Simulation summary

When a free-standing 4.97 nm thick (0001) film of Os (space group P63/mmc) (23 atomic layers, 300 K, current along [11-20]) is calculated with PBEsol on rescaled r²SCAN geometries (remark: not checked against measurements), the ballistic conductance per unit width G/W is 79.0 G₀/nm, the ballistic conductance normalised to cross-sectional area is 1.24 ×10¹⁵ S/m², the ballistic conductance per unit area relative to bulk is 1.04 and the conductivity ratio σ/σ_bulk assuming equal, constant relaxation times is 0.984.

We ran RPBE on H at the Σ7 (321)[-111] symmetric tilt grain boundary in fcc Cu (one solute atom per 0.96 nm²) (remark: only its sign in r2SCAN was checked against measurements) and found that its Rice-Wang ΔW_sep per solute, no solute migration to a better surface site after cleavage (< 0 embrittling) is -0.51 eV.

We ran harmonic transition-state theory on RPBE//rev-vdW-DF2 on the reaction SiBr3Cl* → SiBr3* + Cl* on Si-terminated tetragonal MoSi2(112) (remark: the reactant is unbound in this method, so this means little) and found that its base-10 logarithm of the forward reaction rate constant in s⁻¹ at 200 °C is 6.2, its base-10 logarithm of the forward reaction rate constant in s⁻¹ at 300 °C is 7.5 and its base-10 logarithm of the forward reaction rate constant in s⁻¹ at 400 °C is 8.4.

We ran r²SCAN with a full core hole on an O atom (neighbours Ga at 1.94 Å (which has 5 O), In at 2.08 Å (6 O), Zn at 2.12 Å (5 O), In at 2.39 Å (6 O); 2.18 Å from the defect) at an O vacancy (charge +2; the missing O was bonded to 1 In and 3 Zn; nearest metals Zn at 2.0 Å, Zn at 2.1 Å, In at 2.3 Å, Zn at 2.6 Å and In at 3.2 Å) in amorphous InGaZnO4 (1 eV broadening, energy scale calibrated to ZnO's measured peak) (remark: such values missed their lab check; a learned potential made the glass) and found that its oxygen K-edge photoabsorption onset (defined by σ reaching 0.25 Mb) is 531.65 eV, its centre of gravity of the oxygen K-edge X-ray absorption spectrum over 528–548 eV is 538.69 eV, its energy position of peak 1 of 3 in the O K-edge X-ray absorption near-edge structure is 533.9 eV, its position of the 2nd of 3 oxygen K-edge absorption peaks is 538.8 eV and its oxygen K-edge NEXAFS peak position (3rd peak out of 3) is 541.3 eV.

When Sb at the Sn position in rutile SnO2 (space group P42/mnm, #136) (q = +1, defect density 1×10²⁰ cm⁻³, without phonon-carrier scattering, orientational average) is calculated with HSE06 (partly with r²SCAN force constants) + T-matrix and Boltzmann transport (remark: the same calculation in r2SCAN missed its lab check on dopants that give free carriers; the defect's scattering is probably a little low), the κL (300 K, boundary MFP 20 nm) is 11.9 W/m·K, the κL (300 K, boundary MFP 100 nm) is 22.9 W/m·K and the κL (300 K, boundary MFP 1000 nm) is 36.5 W/m·K.

When the reaction O-Hf(C5H5)(NMe2)2* + H2O → O-Hf(NMe2)2(OH)* + CpH (co-reactant's ligand exchange; following O-H* + HfCp(NMe2)3 → O-Hf(C5H5)(NMe2)2* + HNMe2; the grafted Hf is bonded to one O of the surface) on hydroxylated α-cristobalite SiO2(101) with 4.9 single silanols per nm² (cell cross-section 1.63 nm² parallel to the surface) is calculated with transition-state theory on ωB97M-V//r²SCAN+rVV10 (remark: r2SCAN+rVV10 missed its lab check on barriers; a higher saddle may lie on the way), the lg(r/s⁻¹) per free surface site, gas → TS, 1 Torr, 100 °C is -3.4, the lg(r/s⁻¹) per free surface site, gas → TS, 1 Torr, 200 °C is -2.2, the lg(r/s⁻¹) per free surface site, gas → TS, 1 Torr, 300 °C is -1.4, the lg(r/s⁻¹) per free surface site, gas → TS, 1 Torr, 400 °C is -0.8, the log10[k(100 °C)/s⁻¹], starting from the adsorbed state is -1.0 and the log10[k(200 °C)/s⁻¹], starting from the adsorbed state is 2.0.

We ran HSE06 on r²SCAN geometries on the I1 stacking fault on (0001) in AlN (space group P63mc) (under 2% compressive biaxial strain in the plane) and found that its electron potential-energy step across the fault, towards the cation face is -0.229 eV.

We ran DFT (PBEsol) on perovskite CaTiO3 with 2 Hf for Ti in 8 formula units (one quasi-random cell, stress-free, space group P21, pseudocubic axes a ≤ b ≤ c, single domain at 0 K and fixed strain) (remark: the same calculation in r2SCAN+rVV10 missed its lab check; r2SCAN+rVV10 overestimates undoped CaTiO3's permittivity) and found that its dielectric constant along a between fields of ±1 MV/cm is 130, its change in a-axis polarization from 0 to 1 MV/cm is 11.39 μC/cm² and its energy storage density at 1 MV/cm along the a axis is 3.30 J/cm³.

When CH3N(CH3)CHC(a) → N(CH3)2(a) + CHC(a), NiAl(110), Al/Ni termination is calculated with optB88-vdW//rev-vdW-DF2 (remark: the same calculation in rev-vdW-DF2 missed its lab check), the activation barrier relative to the adsorbed reactant is 1.12 eV.

We ran transition-state theory on optB88-vdW//r²SCAN+rVV10 on the reaction C4H9S* + H2 → BuSH + H* at a full inhibitor layer of butanethiol (bound by BuSH + OH* → C4H9S* + H2O; 3.1 per nm²) on a-Ta2O5 slab with 4.7 surface OH per nm² (1.27 nm² periodic slab, gas held at 10 Pa) (remark: r2SCAN+rVV10 missed its lab check on layers' densities and losses; one patch of a glass that a learned potential made; the slab has a lower form) and found that its log₁₀ of the net reaction rate per surface site (s⁻¹) at 150 °C, side reactions ignored is -12.6, its log₁₀ of the net reaction rate per surface site (s⁻¹) at 250 °C, side reactions ignored is -9.4, its log₁₀ of the net reaction rate per surface site (s⁻¹) at 350 °C, side reactions ignored is -7.4 and its log₁₀ of the net reaction rate per surface site (s⁻¹) at 450 °C, side reactions ignored is -6.0.

When HF adsorbed on hydroxylated bixbyite Y2O3(111), with 3.1 bridging OH per nm² (coverage 0.52 per nm², intact) is calculated with HSE06-D3//r²SCAN+rVV10 (remark: not checked against measurements; at best metastable, as a reacted form is lower in r2SCAN+rVV10; a bond of the surface opens), the Ead (negative values indicate attraction to the surface) is -0.57 eV.

When C at the O position in ferroelectric orthorhombic ZrO2 (at the 4a Wyckoff position with 3 Zr + 1 O neighbours, average distance 2.23 Å) is calculated with hybrid DFT (HSE06) (remark: a further charge may be stable), the highest stable charge q is 4 e and the lowest stable charge state is -2 e.

When an Al dangling bond bonded to three N, close to the interface of Si3N4 on polar Al0.25Ga0.75N faces (0.7 Å into the Al0.25Ga0.75N from interface 1, the metal face, (0001), of Al0.25Ga0.75N against Si3N4, total charge 0, reaction: Al• + H2 → Al-H + H) is calculated with LC-ωPBE + transition-state theory with a kT/h prefactor (remark: one path at one site in one model; the H2 is bound to the site; the released atom ends up bonded, not free; not checked against measurements), the log10 of the forward rate constant (s⁻¹) from the ZPE-corrected barrier at 125 °C is 7.4, the log10 of the forward rate constant (s⁻¹) from the ZPE-corrected barrier at 400 °C is 9.9, the common logarithm of the zero-point-corrected back-reaction rate in s⁻¹ at 125 °C is -0.6 and the common logarithm of the zero-point-corrected back-reaction rate in s⁻¹ at 400 °C is 5.2.

We ran r²SCAN+rVV10 on a parallel two-layer stack with GaSe (AbbA) below and HfSe2 (BcA) above (stacking listed bottom to top, anions in uppercase, layers strained to a common in-plane lattice constant) (remark: not checked against measurements) and found that its zone-center VBM energy with the top-side vacuum level set to zero is -5.918 eV, its proportion of the valence-band-edge state localised in layer 1 from the bottom is 0.00 %, its proportion of the valence-band-edge state localised in layer 2 from the bottom is 100 %, its conduction band minimum at M relative to the top vacuum level is -4.984 eV, its fraction of the CBM probability density in layer 1 from the bottom is 1 % and its fraction of the CBM probability density in layer 2 from the bottom is 99 %.

We ran PBEsol on r²SCAN+rVV10 geometries on an unsupported (101) nanosheet comprising 8 cationic layers of orthorhombic Pca21-Hf0.5Zr0.5O2 (polar axis c, Hf and Zr in alternate planes, at +3% biaxial strain, with 1 × (OH⁻ added on the positive face and H⁺ added on the negative face) per 39 Å² cell) (remark: not checked against measurements; includes the effect of the field from its faces' net charge) and found that its excess energy per surface area (mean of both faces, relative to the equally strained crystal and free H2O at 0 K) is 1.150 J/m², its energy relative to the bulk monoclinic (P21/c) phase without strain and free H2O at 0 K is 470.2 meV per cation and its reaction energy relative to the bare film per pair of charges added to the surfaces, with uptake of H2O (negative if favorable) is -2.251 eV.

We ran HSE06 + transition-state theory with a kT/h prefactor on near-interface regular Zn–O bond, a-SiO2 on a-InGaZnO4 (0.6 Å into the amorphous SiO2 from interface 1, total charge 0, reaction: Zn-O + HCl → Zn-Cl + H-O) (remark: one path at one site in one model; not checked against measurements) and found that its log10 of the forward rate constant (s⁻¹) from the ZPE-corrected barrier at 125 °C is -20.2, its log10 of the forward rate constant (s⁻¹) from the ZPE-corrected barrier at 400 °C is -6.4, its common logarithm of the zero-point-corrected back-reaction rate in s⁻¹ at 125 °C is 9.1 and its common logarithm of the zero-point-corrected back-reaction rate in s⁻¹ at 400 °C is 10.9.